Compound, Symmetry, Case, Method, Remark, Result, expt.
Ni4In2RhRuO12, P1, -, DFT-r2SCAN, -, net magnetic moment μ 0.1 μ_B/atom, -
SrCa2PSI, P3m1, -, r2SCANh, -, computed direct band gap 2.42 eV; density 3.37 g/cm^3; energy relative to the most stable decomposition products 69 meV atom⁻¹, -
LiGeS2, P-1, -, DFT-HSE06, -, V/N 22 Å^3/atom, -
Ta2Co5Ir, P4/mmm, H interstitial (H_i), DFT-r2SCAN, -, binding energy (BE) of one additional H atom 0.09 eV; V(host + one H atom) − V(host) 1.2 Å^3; total magnetic moment of the cell with one extra H atom relative to the pristine cell -0.98 Bohr magnetons; decrease in total magnetic moment on adding one H atom 0.98 Bohr magnetons, -
chalcopyrite ZnSiAs2, -, -, DFT-r2SCAN, -, density 4.71 g/cm^3; energy relative to the most stable decomposition products -107 meV atom⁻¹; cohesive energy 3.24 eV per atom, "density = 4.69 g/cm³ (chalcopyrite, pycnometric)"
LuCuSe2, Pnma, -, DFT-r2SCAN, -, density 7.32 g/cm^3; energy relative to the most stable decomposition products 17 meV atom⁻¹; cohesive energy 4.67 eV per atom, "LuCuSe2 (trigonal, P-3): density = 7.35 g/cm³ (X-ray)"
Tl2Ge4O9, P6_3/m, -, DFT-r2SCAN, -, density 6.64 g/cm^3; energy relative to the most stable decomposition products 18 meV atom⁻¹; cohesive energy 4.63 eV per atom, -
GaAlSb2, I-42d, -, DD-r2SCANH with spin-orbit coupling, -, DD-r²SCANH E_g(min. direct) − E_g(fundamental) 0.19 eV, -
scheelite-type LaAsO4, -, -, DFT-r2SCAN, -, density 5.77 g/cm^3; energy relative to the most stable decomposition products 8 meV atom⁻¹; cohesive energy 5.60 eV per atom, -
Ti2ReBe, P4/mmm, -, DFT-r2SCAN, -, V/N 14 Å^3/atom, -
K2NiTeO6, P-3m1, "(10-10) slab, NSP calculation", r2SCAN+U, -, ionisation energy 5.6 eV, -
SrTa2O6, R32, -, DFT-HSE06, -, formation energy per atom -3.1 eV per atom, -
LiBiZn7Sn3O16, P2, -, DFT-r2SCAN, -, density 6.56 g/cm^3; energy relative to the most stable decomposition products 13 meV atom⁻¹; cohesive energy 4.13 eV per atom, -
HoPt, Pnma, -, DFT-r2SCAN, 4f levels left out, computed energy gap 0.0 eV, -
Ag3VS4, Pmc2_1, -, r2SCAN+rVV10, -, V/N 22 Å^3/atom, -
Nb3Si2Se4S2F6, P3, "scheme: MBD-FI, parts: layers", HSE06+TS, -, E_exf (HSE06+TS) 12.9 meV/Å², -
MgNiO3, R-3, -, "a learned potential, on a structure that the potential relaxed and DFT didn't", -, "MLIP-relaxed volume (no DFT relaxation) 9.26 Å^3/atom; MLIP formation energy (MLIP-relaxed structure, no DFT relaxation) -1.735 eV per atom; energy relative to competing phases from a machine-learning potential, on a geometry optimized with the potential but not with DFT 47 meV atom⁻¹", -
ZrPt5Si, P4/mmm, (111) slab, DFT-r2SCAN, -, γ_surf 2.0 J m-2, -
Ag7CrO12, F-43m, -, DFT-r2SCAN, -, density 6.60 g/cm^3; cohesive energy 3.30 eV per atom; D(E_F) 0.279 per eV per atom, -
Mg2Sn3Se8, P-3m1, -, r2SCAN+rVV10, -, net magnetic moment μ 0.0 μ_B/atom, -
K2Zr6O6N3, P-31m, -, DFT-r2SCAN, -, rigidity modulus 65.8 GPa; tensile modulus 166 GPa, -
MoIn31Sn15SbTe16, P1, -, r2SCAN+rVV10, -, V/N 36 Å^3/atom, -
Zr3Cu4Sn4, I-42m, -, DFT-r2SCAN, -, V/N 21 Å^3/atom, -
TiO(SO4)·H2O, P2_12_12_1, -, DFT-HSE06, -, computed direct band gap 4.21 eV, -
Hg9Cd11Te4S16, P-4, start: HSE06, G0W0 from HSE06, -, "lowest direct HSE06+G0W0 bandgap 1.27 eV; smallest vertical gap relative to the band gap E_g, both from HSE06-based G₀W₀ 0.00 eV", -
Sr6NbO8, Fm-3m, -, DFT-r2SCAN, -, incompressibility 94 GPa, -
Mg2Ni2Al, I4/mmm, "(001) slab, NSP calculation", DFT-r2SCAN, -, workfunction 3.4 eV, -
NiZnAs, Pnma, "(211) surface, no spin", DFT-r2SCAN, -, γ_surf 0.8 J m-2, -
Cs11Be3Ge4F13, R3, (10-11) slab, DFT-r2SCAN, -, γ_surf 0.2 J m-2, -
Ca3InO, Pm-3m, (210) surface, DFT-r2SCAN, -, γ_surf 0.9 J m-2, -
Ca2Sb, I4/mmm, -, "the study of doping limits (r2SCAN+rVV10, against HSE06's band edges)", -, CBM energy minus n-type Fermi-level pinning energy -0.67 eV, -
Nb20Co3Pt6Al, Pm, -, DFT-r2SCAN, -, V/N 17 Å^3/atom, -